## Mo$_{2}$CrRuN$_{4}$ (P3m1, No. 156), ordered, space group P3m1, 4% unlike pairs
HSE06 results
remark: doubtful: it includes the strain energy of another functional's geometry
energy relative to the P-3m1 order with 18% unlike pairs: 45.00 meV/atom